Simulation summary

Calculations on a gold–sodium defect pair (Au_Si–Na_i) in c-silicon (charge -1, spin 1/2, about C1 symmetry, nucleus: Si with 4 Si at 2.35 to 2.36 Å, 3.83 Å from the atom with the most spin) with DD-PBE0 on HSE06 geometries (remark: the isotropic part lacks core polarization) yield an isotropic ²⁹Si hyperfine coupling a of -21.0 MHz and an axial ²⁹Si hyperfine coupling b (A∥ = a + 2b) of -3.55 MHz. Calculations on initially bare tetragonal SrTiO3(001), SrO-ended, after replacing 7.4 O per nm² by S (lateral cell area of 1.21 nm²) with r2SCAN+rVV10 (remark: a rebuilt layer, which a real surface needn't reach; from a provisional projection) yield a mean ICOHP of the intact back bonds to O before the modification (surface Ti bonded to 1 S of the added atoms) of -4.44 eV and a mean ICOHP of the intact back bonds to O after the modification (surface Ti bonded to 1 S of the added atoms) of -4.61 eV. With one-shot HSE06 on r2SCAN+rVV10 orbitals and geometries, we obtain for a theta-Al2O3 (001) slab model (space group C2/m, 6 cation layers, no substrate) (pristine surface, indexed using lattice parameters 11.8, 2.9 and 5.6 Å) (remark: not checked against measurements; the k-mesh can miss a band edge) an ionisation energy (mean of both faces) of 9.51 eV, an electron affinity (mean of both faces) of 4.54 eV and a computed band gap (counting any surface states) of 4.97 eV. Calculations on wz-CdSe (P6_3mc) with Al substituting on 6.25% of the Cd sites, 1.1×10²¹ cm⁻³ (periodically repeated neutral impurity, at the pure host's r2SCAN+rVV10 lattice constants, SOC not included) with HSE06 on r2SCAN geometries (remark: this method missed its lab check) yield a rise of the absorption edge (undoped host with as many electrons in rigid bands) of 1.606 eV, an optical effective mass (undoped host with as many electrons in rigid bands) of 0.443 m_e and a unscreened plasma energy (undoped host with as many electrons in rigid bands) of 1.85 eV. With r2SCAN+rVV10, we obtain for the reaction Si-CH3 + CH3OH → Si-OCH3 + CH4 of one molecule with one Si-CH3 bond in porous organosilica glass (SiCOH) with Me/Si = 2/3 (simulation cell: Si27C18O45H54) (transition state for one representative 1.83 Å Si–C bond, attacked Si coordinated by 3 O and 1 C, leaving C by 3 H and 1 Si at 110°, 110° and 112° to that bond) (remark: the glass is a bond-switching model) a Bader charge of the attacked Si of 3.19 e, a Bader charge of the leaving C of -0.62 e, a Bader charge of the molecule's O of -1.31 e and a Bader charge of the transferred H of 0.48 e. Calculations on the reaction of Rh(CH3O)2F4 with CH3OH to form Rh(CH3O)3F3 and HF in the gas phase with transition-state theory with Eckart tunneling on PBE0-D3(BJ)//ωB97X-D3(BJ) (remark: the same calculation in ωB97M-V missed its lab check on rates) yield a log10 of the rate constant in cm³ molecule⁻¹ s⁻¹ (100 °C, high-pressure limit) of -19.0, a log10 of the rate constant in cm³ molecule⁻¹ s⁻¹ (200 °C, high-pressure limit) of -17.8, a log10 of the rate constant in cm³ molecule⁻¹ s⁻¹ (300 °C, high-pressure limit) of -17.1 and a log10 of the rate constant in cm³ molecule⁻¹ s⁻¹ (400 °C, high-pressure limit) of -16.5. Calculations on a C atom (in CH3; bonded to 3 H, and to Ge of the surface) of reacted InMe3 (split into C2H6In (on Ge) and CH3 (on Ge)) on H/Ge(100)-(2×1) (1 ML, one H per dimer atom) (surface coverage 0.78 nm⁻²) with PBEsol ΔSCF on r2SCAN+rVV10 geometries (remark: its lab check passed, but had no case like this; other products may be lower) yield a core-level C 1s binding energy (from the vacuum level of the adsorbate-free surface, calibrated to one measured line) of 289.06 eV. Calculations on a dangling bond of N3≡Ga• type near the GaN(1-100)/SiO2 interface (0.7 Å into the GaN from interface 1, total charge +1, reaction: Ga-H + H on an anion → bare Ga + H2) with DFT-HSE06 (remark: one path at one site in one model; the H2 is bound to the site; not checked against measurements) yield a forward barrier of 0.27 eV, a reverse barrier of 0.05 eV and a reaction energy (final less initial state) of 0.22 eV. Calculations on the reaction Ru(cyclo[C(CHCH3)CHCHCHCH])(dmpd)* → Ru(dmpd)* + cyclo[C(CHCH3)CHCHCHCH]* on Ru(0001) (dmpd: 2,4-dimethylpentadienyl) with harmonic transition-state theory on RPBE//rev-vdW-DF2 yield a log10 of the backward rate constant in s⁻¹ (300 °C, per site at unit coverages) of 2.7. With DFT-r2SCAN, we obtain for interstitial Be at the ⟨a+c⟩ mixed TD in gallium nitride (#186) (b = (1/3)⟨11-23⟩, u = [0001], gliding on (1-100), lowest-energy core of those found, linear defect density 1/(10.4 Å)) a distance from Be to its nearest atom (in the bulk, charge +2) of 1.67 Å and a Löwdin charge of Be (in the bulk, charge +2) of 1.62 e. Calculations on the first transition state in the aqueous cleavage of the In-O bond of [In(OH)3-OSi(OH)3]⁻ (a cluster model of a silicate of In) by HF2⁻ (3 further explicit waters, etchant at 1 mol/L, a path on which the metal first binds the new group; at this point: In-F forms) with ωB97M-V/SMD//B3LYP-D4 (remark: continuum solvation is poor at so high a charge) yield a In-F Wiberg bond order (forming bond) of 0.08. Calculations on V_O defect in the interface region of a-La2O3 on a-SiO2 (d = 4.6 Å from interface 2 into a-SiO2, local coordination 2 × Si) with DFT-HSE06 (remark: one site in one model; includes a wider rearrangement of the stack; not converged with the cell's size; this method missed its lab check) yield an effective correlation energy U (charge 0) of 4.53 eV. With r2SCAN+rVV10, we obtain for the etch step *AlCl2 + HCl(g) → *AlCl2-Cl + H (on 1 N), where Cl is shared with Al (HCl splitting its H-Cl bond; once the site has reacted with 2 HCl) on bare (10-10)-oriented AlN substrate (periodic slab with a lateral area of 0.93 nm²) (remark: the molecule first splits at other atoms; the reference surface relaxed to a lower form; the saddle covers only a later part of the step; the site starts with other ligands than the equation's; so low a frequency is only rough) a lower bound on the transition state's imaginary frequency of 59 cm-1. With optB88-vdW//rev-vdW-DF2, we obtain for the reaction Ru(CO)2* → Ru(CO)* + CO* on Ru/Si-terminated CsCl-type RuSi(110) precovered with 8.2 SiCl per nm² (simulation cell of 0.97 nm² in the surface plane) (remark: the same calculation in rev-vdW-DF2 missed its lab check on clean surfaces' barriers; the layer has a lower arrangement that the search missed; the barrier may be too high, as the path starts above the reactants' lowest state; the surface itself rearranges; the layer rearranges into a higher form than its reference, and a lower one may exist; the search may have missed a lower arrangement of the layer; the layer is metastable; no saddle was found on the path) an energy of the proposed path's top less that on the clean surface, both relative to the gas of 0.70 eV. With PBEsol ΔSCF on r2SCAN+rVV10 geometries, we obtain for a Cl atom (bonded to Zr, and to Hf of the surface) of intact adsorbed ZrCl4 on fluorinated (-111) face of monoclinic-phase HfO2 carrying 18.3 fluorine atoms per square nanometer (surface coverage 0.76 nm⁻²) (remark: not checked against measurements; the surface is metastable, as it has a lower form; partly dissociated, with a bond stretched by over 18%) a core-level Cl 2p3/2 binding-energy shift (relative to Cl bonded to Zr in gaseous ZrCl4) of -1.29 eV. Calculations on an O atom (bonded to 1 In and 2 Ga; 2.94 Å from the defect) at an O vacancy holding two H (charge 0; as two H on metals; the missing O was bonded to 2 In and 1 Ga; nearest metals Ga at 1.7 Å, In at 2.2 Å, In at 2.2 Å, In at 3.6 Å and Ga at 3.7 Å) in amorphous ternary oxide containing indium and gallium in a mole ratio of 1 to 1 with HSE06 on r2SCAN geometries (remark: such values missed their lab check; a learned potential made the glass) yield a quadrupole coupling C_Q of ¹⁷O of 5.36 MHz.